{"formula": "Cu2InFeSe4", "sg": "I-42m", "xc": "r2SCAN", "ρ_calc [g/cc]": 5.567, "mean nearest-neighbour (NN) spacing [Å]": 2.436, "unit cell dimension a [Å]": 5.710, "c-axis length [Å]": 11.23, "average Fe-site bond length (4 nearest neighbors) [Å]": 2.411}
{"formula": "CaCu2Si2N", "sg": "I4/mmm", "xc": "r2SCAN", "ρ_calc [g/cc]": 4.478, "mean nearest-neighbour (NN) spacing [Å]": 2.080, "unit cell dimension a [Å]": 3.799, "c-axis length [Å]": 12.20, "average Cu-site bond length (4 nearest neighbors) [Å]": 2.320}
{"formula": "Ga4Al3Sb7", "sg": "R3m", "xc": "r2SCAN", "ρ_calc [g/cc]": 4.939, "mean nearest-neighbour (NN) spacing [Å]": 2.661, "unit cell dimension a [Å]": 4.351, "c-axis length [Å]": 74.56, "average Sb-site bond length (4 nearest neighbors) [Å]": 2.664}
{"formula": "ordered Mg0.25Hg0.75O", "sg": "Pmmm", "xc": "r2SCAN", "ρ_calc [g/cc]": 10.55, "mean nearest-neighbour (NN) spacing [Å]": 2.210, "unit cell dimension a [Å]": 3.360, "b [Å]": 4.408, "c-axis length [Å]": 7.329, "average Hg-site bond length (6 nearest neighbors) [Å]": 2.465}
{"formula": "ZrNbGaC", "sg": "P6_3mc", "xc": "r2SCAN", "ρ_calc [g/cc]": 7.084, "mean nearest-neighbour (NN) spacing [Å]": 2.384, "unit cell dimension a [Å]": 3.217, "c-axis length [Å]": 13.91, "average Ga-site bond length (12 nearest neighbors) [Å]": 3.056}
{"formula": "VRh2Ni", "sg": "P4/mmm", "xc": "r2SCAN", "ρ_calc [g/cc]": 10.36, "mean nearest-neighbour (NN) spacing [Å]": 2.590, "unit cell dimension a [Å]": 3.778, "c-axis length [Å]": 3.542, "average V-site bond length (12 nearest neighbors) [Å]": 2.617}
{"formula": "ZnInAl3", "sg": "Cm", "xc": "PBEsol", "ρ_calc [g/cc]": 4.547, "mean nearest-neighbour (NN) spacing [Å]": 2.622, "unit cell dimension a [Å]": 5.709, "b [Å]": 5.712, "c-axis length [Å]": 6.457, "cell angle beta (conventional cell) [degrees]": 115.1}
{"formula": "Ti4W", "sg": "I4/m", "xc": "r2SCAN", "ρ_calc [g/cc]": 7.367, "mean nearest-neighbour (NN) spacing [Å]": 2.677, "unit cell dimension a [Å]": 7.234, "c-axis length [Å]": 3.233, "average W-site bond length (8 nearest neighbors) [Å]": 2.677}